* CuAu-I ordered InGaAs2 [P-4m2], Pt on Ga's site, an ordered alloy, in its lowest form at each charge: HSE06 (remark: the spin is unsure; not checked against measurements) relaxation volume at charge +1, Fermi level at the top of the valence band -2.1 Å³, defect relaxation volume in charge state +1 at E_F = E_CBM 14.5 Å³, strain derivative of the defect formation energy, dE_f/dε, for biaxial tension in the (001) plane, q = +1, E_F at the VBM -89 meV/%, formation energy change per unit tensile strain under uniaxial stress along [100] (tetragonal axes), lowest value over orientations, q = +1, E_F at the valence band maximum -106 meV/%, strain coefficient of the formation energy (tension positive) for uniaxial loading along [100] of the tetragonal cell with free lateral relaxation, most positive over orientations, charge +1, Fermi level at E_V 18 meV/%
* Si₅₂N₅₆H₁₆ supercell representing Si-rich amorphous SiN:H with 13 at% H, reaction Si-N + HCl → Si-Cl + H-N of one molecule with one Si-N bond, one site selected as typical, initial bond length 1.75 Å, attacked Si linked to 1 H and 3 N, leaving-group N to 3 Si at 108° and 133° to the bond being broken: PBE0-D3(BJ) on r2SCAN+rVV10 geometries (remark: not checked against measurements; the glass is a bond-switching model) encounter complex energy relative to the infinitely separated molecule and glass 0.99 eV
* (001)Ge/GeO₂ structure, O atom (bonded to 2 Ge at 1.74 to 1.77 Å with an angle of 129°; 4.2 Å from the defect's centre; at the interface) at a Ge dangling bond (backed by three Ge) (charge -1; 1.1 Å into the Ge from the interface) in a stack: HSE06 ΔSCF (remark: atoms' shifts narrowly missed their lab check; one small model of the interface) O 1s BE shift (reference: mean peak position inside the amorphous GeO₂, defect absent) -1.01 eV
* 4H-carborundum [No. 186], As_Si–Mg_Si center, 4H polytype, charge -1, C1 symmetry, local vibrational mode: the 2nd highest of 5, mostly of atoms other than the defect's Mg, in a phonon gap: r2SCAN (remark: the structure may be metastable in r2SCAN) squared amplitude of the normalized mass-weighted eigenvector on a C atom 2.06 Å from the defect Mg 0.54, proportion of the vibrational mode's kinetic energy localised on the magnesium of the defect 0.08, squared amplitude of the normalized mass-weighted eigenvector on a C atom 2.07 Å from the defect Mg 0.07
* w-aluminium nitride, point defect Tc_Al, N↑ − N↓ equivalent to 2 μB at q = +2 and 1 μB at q = +1: DD-r2SCAN (remark: such values missed their lab check) E_em^vert (e⁻ capture, initial q = +2) 3.54 eV, E_opt (vertical), electron photoionization to the conduction band from charge +1 5.00 eV, vertical emission energy for recombination of a valence band hole with the defect in charge state +1 1.65 eV, vertical hole photoionization energy of the defect in charge state +2 3.11 eV
* additional yttrium atom in the amorphous NbN matrix, relaxed from the largest voids, site-averaged: r2SCAN (remark: not checked against measurements; a learned potential made the glass; the glass settled further at some sites) dissolution energy relative to bulk Y -1.20 eV
* isolated Co_ad on Ir(111) with a 1/4 ML C adlayer: RPBE (remark: the same calculation in r2SCAN+rVV10 missed its lab check on metal adatoms; the added element's arrangement is assumed) adsorption energy referenced to the isolated gas-phase atom (negative if bound) -5.423 eV
* amorphous oxide of In and Zn in the atomic ratio 1:5, Zn atom (bonded to 4 O; 3.38 Å from the defect) at interstitial H (charge +1; as a hydroxyl; nearest metals Zn at 2.3 Å, Zn at 2.4 Å, Zn at 2.5 Å, Zn at 2.5 Å and Zn at 2.8 Å): HSE06 on r2SCAN geometries (remark: such values missed their lab check; a learned potential made the glass) zinc-67 quadrupolar coupling C_Q 14.2 MHz
* amorphous oxide of Ga and Zn in the atomic ratio 1:2, O atom (bonded to 1 Ga and 2 Zn at 1.81 to 1.98 Å) (the higher in coupling of 2 such), non-defective cell, melt-quench realization 4: r2SCAN (remark: such values missed their lab check; a learned potential made the glass) ¹⁷O QCC (C_Q) 5.17 MHz, quadrupolar asymmetry parameter η_Q 0.66
* extra Mg atom in amorphous SiOₓ with x = 1.75, net charge 0, mean of per-cell minimum-energy sites: PBEsol on r2SCAN geometries (remark: not checked against measurements; the glass is a bond-switching model) dissolution energy relative to bulk Mg 0.79 eV, E_sol vs. isolated Mg atom -0.92 eV
* corundum (aluminium oxide), Mg_Al–Y_Al center, charge +2, spin 3/2, about C1 symmetry, nucleus: O with 4 Al at 1.88 to 2.06 Å, 2.43 Å from the atom with the most spin: HSE06 principal component of A(¹⁷O) with the smallest absolute value 1.96 MHz, ¹⁷O principal hyperfine coupling constant (middle by magnitude) 2.12 MHz, ¹⁷O HFC principal value A_ii (greatest in magnitude) -30.2 MHz, core-polarization contribution to the ¹⁷O isotropic hyperfine coupling constant 8.96 MHz
* the reaction NiCp(NO)* → Ni(Cp)* + NO* on Al/Ni-terminated NiAl(110) precovered with 4.3 C2H5 per nm², 0.94 nm² cell: harmonic transition-state theory on optB88-vdW//rev-vdW-DF2 (remark: the same calculation in rev-vdW-DF2 missed its lab check on clean surfaces' barriers; the layer rearranges into a higher form than its reference, and a lower one may exist; the barrier may be too high, as the path starts above the reactants' lowest state; may be too fast, as any rise to the separated fragments isn't counted) log10 of the forward rate constant in s⁻¹ at 200 °C 4.6, log10 of the forward rate constant in s⁻¹ at 300 °C 6.1, log10 of the forward rate constant in s⁻¹ at 400 °C 7.2